DFT results

Q: What does DFT-r2SCAN give for V$_{2}$Ni$_{6}$Ru (C2/m, monoclinic)?
A: The formation energy from the elements is -0.15 eV per atom.

Q: What does DFT-r2SCAN give for the 99Ru Mössbauer resonance in NbV$_{5}$Ru$_{4}$ (P4/mmm, tetragonal)?
A: The ⟨δ⟩ relative to Ru metal is 0.07 mm/s.

Q: What does r2SCAN+U give for FeVF$_{6}$ (R$\bar{3}$, rhombohedral)?
A: The nearest-neighbour V–F distance is 1.93 Å and the nearest-neighbour Fe–F distance is 1.94 Å.

Q: What does r2SCAN+rVV10 give for C$_{20}$H$_{11}$Br$_{2}$NO$_{2}$ (P$\bar{1}$, triclinic)?
A: The cell volume per atom is 11.1 A^3/atom.

Q: What does DFT-HSE06 give for CoMoPoO$_{6}$ (P2$_{1}$2$_{1}$2, orthorhombic)?
A: The maximum absolute site-projected moment within Co spheres is 2.62 μB.

Task: estimate the r2SCAN+rVV10 result for SmCuPCl (R$\bar{3}$m, rhombohedral).
Answer: CBM effective mass 0.68 mₑ

Q: What does DFT-r2SCAN give for Ca5Au4In (P4/mmm) (remark: metallic, and in good metals electrons carry most of the heat)?
A: The bulk-to-shear modulus ratio is 2.22, the longitudinal sound velocity v$_{L}$ is 3.31 km/s, the transverse wave speed c$_{T}$ is 1.75 km/s, the Debye velocity is 1.96 km/s, the Debye temp. is 201 K and the minimal lattice thermal conductivity (k$_{min}$) is 0.45 W/(m·K).

Task: estimate the DFT-r2SCAN result for Rh$_{2}$Al (Cmcm, orthorhombic).
Answer: C44 34.3 GPa, C55 114 GPa and C66 118 GPa